{"formula": "Bi3GaO6", "sg": "P21/c", "xc": "DFT (r2SCAN)", "mean Bader charge on bismuth atoms [e]": 1.89, "mean Bader charge on gallium atoms [e]": 1.99, "mean Bader charge on oxygen atoms [e]": -1.28}
{"formula": "CaLa3Ru", "sg": "Cm, No. 8", "xc": "DFT (r2SCAN)", "ωp [eV]": 1.72, "r.m.s. Fermi speed [×10⁵ m/s]": 2.16, "interconnect figure of merit ρλ [×10⁻¹⁶ Ω m²]": 39.7, "ħω_p,min [eV]": 1.50, "maximum plasma frequency [eV]": 1.89, "ρ × λ (best axis) [×10⁻¹⁶ Ω m²]": 36.4}
{"formula": "AsSnY2", "sg": "Cmcm, No. 63", "xc": "r2SCAN+rVV10", "elastic modulus c44 [GPa]": 29.8, "elastic modulus c55 [GPa]": 80.7, "elastic modulus c66 [GPa]": 40.7}
{"formula": "Sc3Mg4Pd4", "sg": "Immm", "xc": "DFT (r2SCAN)", "electronic density of states at the Fermi level N(EF) [per eV per atom]": 0.55}
{"formula": "BaO6PtPu", "sg": "P-31c, No. 163", "xc": "DFT (r2SCAN)", "Ba-site Vzz [×10²¹ V/m²]": -16.3, "ηQ(Ba)": 0.12, "absolute value of eQV_zz/h at the barium nucleus [MHz]": 93.1, "highest ν_NQR(Ba) [MHz]": 46.7, "O-site Vzz [×10²¹ V/m²]": 10.8, "ηQ(O)": 0.58}
{"formula": "YCuPH", "sg": "P4/nmm", "xc": "DFT (r2SCAN)", "electronic density of states at the Fermi level N(EF) [per eV per atom]": 0.031}
{"formula": "RaAcCuTe3", "sg": "Cmcm", "xc": "r2SCAN+rVV10", "formation energy per atom [eV atom⁻¹]": -1.48}
{"formula": "Mg6Au5Zn", "sg": "Immm", "xc": "DFT (r2SCAN)", "ε″ (interband, 3 eV)": 2.6, "ε″ (interband, 5 eV)": 3.0}
{"formula": "Nb3Rh4Zn", "sg": "Pmma, No. 51", "xc": "DFT (r2SCAN)", "reflectance at 450 nm [%]": 57, "reflectance at 550 nm [%]": 60, "reflectance at 633 nm [%]": 61, "reflectance at 650 nm [%]": 61}
{"formula": "Ag2BiGa", "sg": "R-3m, No. 166", "xc": "DFT (r2SCAN)", "formation energy per atom [eV atom⁻¹]": 0.14}
{"formula": "BaIn4Se7", "sg": "Pmn2_1, No. 31", "xc": "r2SCAN+rVV10", "mean Bader charge on barium atoms [e]": 1.57, "mean Bader charge on indium atoms [e]": 1.12, "mean Bader charge on selenium atoms [e]": -0.86}
{"formula": "SrRh2Sn2", "sg": "P4/nmm", "xc": "DFT (r2SCAN)", "resistivity × MFP, worst axis [×10⁻¹⁶ Ω m²]": 48.3}
{"formula": "HfN6Np3Zr2", "sg": "C2/m, No. 12", "xc": "DFT (r2SCAN)", "minimum hafnium–nitrogen bond distance d_min [Å]": 2.26, "minimum zirconium–nitrogen bond distance d_min [Å]": 2.30, "minimum neptunium–nitrogen bond distance d_min [Å]": 2.45}
{"formula": "GePt5Sc6", "sg": "P2/m, No. 10", "xc": "DFT (r2SCAN)", "absorption cross section per unit volume of a small sphere in water from 400 to 700 nm [μm²/μm³]": 25, "absorption cross section per unit volume of a small sphere in water from 700 to 1350 nm [μm²/μm³]": 5.9}
{"formula": "BaAlSn2", "sg": "Cmcm", "xc": "DFT (r2SCAN)", "formation energy per atom [eV atom⁻¹]": -0.47}
{"formula": "ClTe2TlU", "sg": "P2_1/m, No. 11", "xc": "r2SCAN+rVV10 shifted to the HSE06 gap", "calculated onset energy in excess of the band gap Eg [eV]": 0.14, "lowest photon energy with direct absorption coefficient α_dir ≥ 10 μm⁻¹ [eV]": 2.61, "linear absorption coefficient (direct transitions, 589 nm) [per μm]": 4.6, "limiting efficiency of a 0.5-micrometre-thick solar cell based on the direct absorption spectrum [%]": 22.8}
{"formula": "Pt2ScSn2V", "sg": "Pmn2_1, No. 31", "xc": "DFT (r2SCAN)", "DOS effective mass md* of the conduction band [mₑ]": 4.5, "effective density of states in the conduction band at 300 K [cm⁻³]": 2.4e+20, "ΔE to next CB (same spin) [eV]": 0.00, "hole effective mass mh* [mₑ]": 2.6, "hole density-of-states effective mass [mₑ]": 4.9, "effective valence band density of states (300 K) [cm⁻³]": 2.8e+20}
{"formula": "C16H8Br4I3S12", "sg": "P-1, No. 2", "xc": "r2SCAN+rVV10", "calculated energy gap including spin-orbit interaction [eV]": 0.00}
{"formula": "Ba5Cl5Sn", "sg": "C2/m, No. 12", "xc": "r2SCAN+rVV10", "reflectance at 450 nm [%]": 14, "reflectance at 550 nm [%]": 17, "reflectance at 633 nm [%]": 19, "reflectance at 650 nm [%]": 19}
{"formula": "GdKSSe", "sg": "R3m, No. 160", "xc": "r2SCAN+rVV10", "me* (∥ ab) [mₑ]": 0.67, "effective electron mass in the c direction [mₑ]": 0.79}
{"formula": "C13H9ClO4", "sg": "P21", "xc": "r2SCAN+rVV10", "minimum carbon–hydrogen bond distance d_min [Å]": 1.08, "minimum carbon–oxygen bond distance d_min [Å]": 1.21, "dNN(C–C) [Å]": 1.35, "minimum carbon–chlorine bond distance d_min [Å]": 1.70}
{"formula": "Pt4CuZnAl2", "sg": "R-3m", "xc": "DFT (r2SCAN)", "ε″ (interband, 3 eV)": 8.5, "ε″ (interband, 5 eV)": 6.0}
{"formula": "AgAlZn2", "sg": "R-3m, No. 166", "xc": "DFT (r2SCAN)", "electronic density of states at the Fermi level N(EF) [per eV per atom]": 0.26}
{"formula": "jarandolite (B3CaH3O7)", "xc": "r2SCAN shifted to the HSE06 gap", "n∞": 1.60, "electronic contribution to the dielectric constant": 2.55, "n(589 nm)": 1.61, "long-wavelength birefringence": 0.038, "birefringence Δn at 589 nm": 0.039, "Vd": 88}